First-principles data

crystal & space group & theory & remark & result \\
\hline
tetragonal ordered AlP0.6As0.4 & I-4m2, tetragonal & SOGGA & - & hole eff. mass (directional harmonic avg.) 0.314 m0 \\
Al4P3As & Pmm2 & AK13 & doubtful & hole eff. mass (directional harmonic avg.) 0.476 m0 \\
orthorhombic La2SeSCl2 & Pmn2_1, orthorhombic & EV93 & - & hole eff. mass (directional harmonic avg.) 0.817 m0 \\
orthorhombic Tl3GaO4Cl4 & Fmm2, orthorhombic & r2SCAN+D3(BJ) & - & hole eff. mass (directional harmonic avg.) 1.882 m0; largest normal-mode wavenumber at the simulation cell's Brillouin-zone center 628.4 1/cm; TlOCl–GaOCl mixing energy (Pmmn endmembers as reference) 25.45 meV atom⁻¹ \\